Simulation summary

MoO3* → MoO2* + O* on Mo(110) | rev-vdW-DF2 | Mo-O distance in the transition state (breaking bond) 2.77 Å | magnitude of the transition state's imaginary frequency (rigid slab) 154 cm-1 | net Bader charge on the adsorbate in the transition state -2.72 e | zero-point correction to the forward barrier -0.02 eV